DFT results

Calculations on the (010) surface of Ni2(Se2O7)(SeO4) in Amm2 with HSE06, as a correction to r2SCAN+U+rVV10 yield an ionisation energy calculated with HSE06 of 9.93 eV and a HSE06 electron affinity of the most stable surface of 5.65 eV.
Calculations on the (21-1) surface of YBi2ScO8 in P2/c with HSE06, as a correction to r2SCAN+rVV10 yield an ionisation energy calculated with HSE06 of 8.38 eV and a HSE06 electron affinity of the most stable surface of 5.83 eV.
Calculations on H₆Li₂N₂Te(0 0 1) in C2/m, no. 12 with HSE06, as a correction to r2SCAN+rVV10 yield an ionisation energy calculated with HSE06 of 3.17 eV and a depth of the HSE06 conduction band minimum below the vacuum level of 0.01 eV.